Simulation summary

* Zn3Te2Se in Cc, No. 9, Te-site F, Wyck. 4a, frac. coords. 0.38 0.08 0.14, most defect-favoring growth limit: r2SCAN+rVV10 with HSE06 band edges formation energy with Fermi level at valence band top (charge +1) 0.54 eV, formation energy with Fermi level at valence band top (charge 0) 2.47 eV, formation energy with Fermi level at valence band top (charge -1) 3.25 eV, formation energy with Fermi level at valence band top (charge -2) 5.75 eV, formation energy with Fermi level at valence band top (charge -3) 8.16 eV
* Li5TlO4 in P42/nmc, interstitial O: r2SCAN with HSE06 band edges zero phonon line (electron capture at charge +1) 2.08 eV, relaxation energy (electron capture at charge +1) 1.42 eV, mean phonon energy (electron capture at charge +1) 79 meV, classical barrier to nonradiative capture (electron capture at charge +1) 0.08 eV
* rhombohedral graphite (C) in R-3m, dilute Ge solute: r2SCAN+rVV10 (remark: it replaces C) heat of solution from its element 5.71 eV, heat of solution at saturation 5.71 eV, change of volume 10.3 Å³ per solute atom, strongest binding with a neighbouring vacancy 7.49 eV
* fischesserite Ag3AuSe2, Se vacancy, Δμ at the growth limit of lowest defect ΔH_f: r2SCAN with HSE06 band edges (remark: further charges may be stable) formation energy with Fermi level at valence band top (charge 0) 1.23 eV
* NdRh2P2 in P4/nmm, No. 129, (001) slab, terminated by a half layer of P over 2 Rh: r2SCAN work function 4.80 eV
* Sc6SiTe5 in C2/m, No. 12: r2SCAN volume 24.9 Å³ per atom
* Hg3CdS4 in I-42m, No. 121, S on the Cd site: HSE06 (remark: further charges may be stable) transition level above valence band (+4/+3) 0.01 eV, transition level below conduction band (+4/+3) 0.81 eV, transition level above valence band (+3/+2) 0.19 eV, transition level below conduction band (+3/+2) 0.63 eV, transition level above valence band (+2/+1) 0.23 eV, transition level below conduction band (+2/+1) 0.59 eV
* ZrFeSi in Pnma, (101) surface, ending in ZrSi over Zr: r2SCAN tensile surface stress averaged over directions 0.6 N/m